{"formula": "InGaZnO4:Nb (R3m, 25% substitution on the Ga site, [Nb] = 3.1×10²¹ cm⁻³)", "case": "crystal with Ga and Zn in separate layers, periodic array of neutral dopants, at the undoped r2SCAN lattice, site symmetry m", "xc": "r2SCAN", "remark": "not checked against measurements; another form is close in energy, and other methods may prefer it", "mean normal strain (εxx + εyy + εzz)/3 on freeing the cell [%]": 1.144, "c-axis strain εc for an unconstrained cell [%]": 0.945, "lattice strain perpendicular to the c axis upon cell relaxation [%]": 1.244, "lattice strain Δa/a0 normalised by the number of dopant atoms per unit volume [Å^3]": 3.73, "calculated Eg(strained) − Eg(unstrained) for the dopant-induced lattice strain alone [eV]": -0.127}
{"formula": "a single Ru adatom on Ru(0001)", "xc": "r2SCAN+rVV10", "remark": "this method missed its lab check on barriers; functionals disagree on its spin", "hopping diffusion barrier E_hop along the lowest-barrier direction [eV]": 0.437}
{"formula": "pristine W(110) compared with an amorphous Si3N4 surface carrying 4.3 NH2 and 4.3 NH groups per nm²", "case": "initial uptake of tetrakis(dimethylamido)hafnium after the inhibitor trimethoxy(phenyl)silane (100 Pa; a full layer wherever it stays), under 10 Pa of precursor", "xc": "transition-state theory on optB88-vdW//r2SCAN+rVV10 (no better than guessing on published processes)", "remark": "r2SCAN+rVV10 missed its lab check on sticking probabilities; first steps on ideal surfaces, not a film's selectivity; one patch of a glass that a learned potential made; the slab has a lower form; this approach missed its lab check on selectivity; uptake on W(110) may be too high", "log10 of the relative uptake rate on W(110) versus Si3N4 at 150 °C": -5.8, "log10 of the relative uptake rate on W(110) versus Si3N4 at 250 °C": -5.1, "log10 of the relative uptake rate on W(110) versus Si3N4 at 350 °C": -4.3}
{"formula": "hydroxylated monoclinic HfO2(-111), with 2.3 terminal OH and 2.3 bridging OH per nm²", "case": "band of the Hf-O stretch of OH bonded to Hf (mixed with the motion of the slab's own bonds; one mode per cell) at the reacting site before the step O-H* + ZnEt2 → O-ZnEt* + C2H6, 1.3 nm² cell", "xc": "rev-vdW-DF2", "remark": "such values missed their lab check in r2SCAN+rVV10; less sure, as it couples to atoms that were held", "harmonic vibrational wavenumber ν̃ [cm-1]": 518}